First-principles data

Q: What does HSE06 on r2SCAN geometries give for an O atom (bonded to 3 Ga and 1 Zn; 2.79 Å from the defect) at an O vacancy (charge 0; the missing O was bonded to 1 In and 2 Ga; nearest metals In at 1.1 Å, Ga at 1.5 Å, Ga at 3.2 Å, Ga at 3.3 Å and Ga at 3.4 Å) in amorphous oxide with a metal composition of In:Ga:Zn = 1:4:1 (remark: such values missed their lab check; a learned potential made the glass; includes a lasting rearrangement of the glass)?
A: The quadrupole coupling C_Q of ¹⁷O is 3.33 MHz.

Q: What does r²SCAN give for an O atom (bonded to 3 In and 1 Zn; 3.51 Å from the defect) at interstitial H (charge -1; as H on metal; nearest metals In at 1.7 Å, In at 2.2 Å, Zn at 2.3 Å, Zn at 3.4 Å and In at 3.5 Å) in amorphous oxide with a metal composition of In:Ga:Zn = 10:1:1 (remark: such values missed their lab check; a learned potential made the glass; usually not the lowest form at this charge; includes a lasting rearrangement of the glass)?
A: The quadrupole coupling C_Q of ¹⁷O is 2.79 MHz and the field-gradient asymmetry η is 0.53.

Q: What does LAK on r2SCAN geometries give for an O atom (neighbours Zn at 2.04 Å (which has 4 O), Zn at 2.05 Å (4 O), In at 2.11 Å (5 O), In at 2.16 Å (5 O); 2.51 Å from the defect) at an O vacancy holding two H (charge 0; as two H on metals; the missing O was bonded to 3 In and 1 Zn; nearest metals In at 2.0 Å, In at 2.5 Å, Zn at 2.5 Å, In at 2.7 Å and In at 2.8 Å) in amorphous oxide with a metal composition of In:Ga:Zn = 5:1:3 (remark: such values missed their lab check; a learned potential made the glass; includes a lasting rearrangement of the glass)?
A: The quadrupole coupling C_Q of ¹⁷O is 1.92 MHz and the field-gradient asymmetry η is 0.23.

Task: estimate the LAK on r2SCAN geometries result for an O atom (bonded to 1 In, 1 Ga and 1 Zn; 3.36 Å from the defect) at an O vacancy holding two H (charge +2; as one H on metal and a hydroxyl; the missing O was bonded to 1 In and 2 Zn; nearest metals Zn at 1.9 Å, In at 2.2 Å, Zn at 2.4 Å, In at 3.1 Å and Zn at 3.6 Å) in amorphous oxide with a metal composition of In:Ga:Zn = 2:1:3 (remark: such values missed their lab check; a learned potential made the glass).
Answer: quadrupole coupling C_Q of ¹⁷O 4.21 MHz